Ta4N3 (I4/mmm), H bound to the N vacancy, minimum-energy V_N site, H neighbors: 6 Ta; r²SCAN+rVV10 on rescaled r²SCAN geometries (remark: not checked against measurements; a site further from the vacancy may bind it more); Eb of interstitial H to the vacancy (no ZPE, Eb > 0 for attraction): 0.07 eV; Eb(H–vacancy) for interstitial H (positive = bound, incl. r²SCAN ZPE): 0.02 eV
Nb4N3 (I4/mmm), H bound to the N vacancy, minimum-energy V_N site, H neighbors: 6 Nb; r²SCAN+rVV10 on rescaled r²SCAN geometries (remark: not checked against measurements; a site further from the vacancy may bind it more); Eb of interstitial H to the vacancy (no ZPE, Eb > 0 for attraction): 0.03 eV; Eb(H–vacancy) for interstitial H (positive = bound, incl. r²SCAN ZPE): 0.01 eV
TiTaN2 (I4_1/amd), H bound to the Ta vacancy, 1 N adjacent to H, one Ti atom relocated from its regular position to one of the Ta sites; DFT (r2SCAN) (remark: not checked against measurements; the real crystal is probably full of vacancies, unlike this ideal one; the lone vacancy reconstructs, with one Ti atom moved from its own site to a site of Ta); Eb of interstitial H to the vacancy (no ZPE, Eb > 0 for attraction): 0.93 eV; ZPE-corrected binding energy of interstitial hydrogen to the vacancy (positive for attraction): 0.91 eV